With PBE, we obtain for Ga2Al2N3P (space group Cm, monoclinic) (uniaxial strain ε = +3.6% along [010]) a longest center-to-vertex distance in the Ga coordination polyhedron of 2.237 angstrom and a strain averaged over the two transverse directions of -0.898 %.
Calculations on GaAl2As3 (space group Imm2) (-1.2% uniaxial strain along [100]) with PBEsol yield a longest center-to-vertex distance in the Ga coordination polyhedron of 2.465 angstrom and a strain averaged over the two transverse directions of 0.303 %.
Calculations on TiMnGa2 (space group Cmmm) (+1.5% biaxial strain in the (001) plane) with PBEsol yield a longest center-to-vertex distance in the Ga coordination polyhedron of 2.795 angstrom and a strain perpendicular to the (001) plane of -1.417 %.
With PBEsol, we obtain for Ga4AlAs5 (space group Imm2, orthorhombic) (uniaxial strain ε = -2.25% along [100]) a longest center-to-vertex distance in the Ga coordination polyhedron of 2.465 angstrom and a strain averaged over the two transverse directions of 0.548 %.
With PBEsol, we obtain for In2Ga3AlN6 (space group Cm) (-1.5% biaxial strain in the (001) plane) a longest center-to-vertex distance in the Ga coordination polyhedron of 1.995 angstrom and a strain perpendicular to the (001) plane of 1.194 %.
With PBEsol, we obtain for GaAl4P5 (space group Imm2, orthorhombic) (1.5 GPa) a longest center-to-vertex distance in the Ga coordination polyhedron of 2.349 angstrom and a ΔV/V of -1.657 %.
With r2SCAN, we obtain for GaAl2N3 (space group C222, orthorhombic) (5 GPa) a longest center-to-vertex distance in the Ga coordination polyhedron of 1.938 angstrom and a ΔV/V of -2.279 %.
Calculations on InGaO3 (space group Cm, monoclinic) (uniaxial strain ε = -1.5% along [010]) with PBEsol yield a longest center-to-vertex distance in the Ga coordination polyhedron of 2.109 angstrom and a strain averaged over the two transverse directions of 0.399 %.
With PBEsol, we obtain for GaAlN2 (space group Cm, monoclinic) (uniaxial strain ε = -0.5% along [010]) a longest center-to-vertex distance in the Ga coordination polyhedron of 1.962 angstrom and a strain averaged over the two transverse directions of 0.125 %.
With PBEsol, we obtain for GaAlB2N4 (space group Amm2) a longest center-to-vertex distance in the Ga coordination polyhedron of 1.888 angstrom.
With r2SCAN, we obtain for Ga5AlAs6 (space group Cm, monoclinic) ((001)-plane biaxial strain: +1%) a longest center-to-vertex distance in the Ga coordination polyhedron of 2.478 angstrom and a strain perpendicular to the (001) plane of -0.692 %.
Calculations on Ga2SbAs (space group Pmm2) (+1% biaxial strain in the (001) plane) with PBE yield a longest center-to-vertex distance in the Ga coordination polyhedron of 2.706 angstrom and a strain perpendicular to the (001) plane of -0.876 %.
With PBEsol, we obtain for InGa2P2As (space group Imm2, orthorhombic) a longest center-to-vertex distance in the Ga coordination polyhedron of 2.440 angstrom.
Calculations on Ga3AlO6 (space group Cm, monoclinic) (uniaxial strain ε = +0.75% along [001]) with PBE yield a longest center-to-vertex distance in the Ga coordination polyhedron of 2.128 angstrom and a strain averaged over the two transverse directions of -0.227 %.
With PBEsol, we obtain for Ga3AlAs4 (space group Cm, monoclinic) (uniaxial strain ε = +3% along [001]) a longest center-to-vertex distance in the Ga coordination polyhedron of 2.492 angstrom and a strain averaged over the two transverse directions of -0.830 %.
With r2SCAN, we obtain for Na9Ga4 (space group Cmcm, orthorhombic) a longest center-to-vertex distance in the Ga coordination polyhedron of 2.471 angstrom.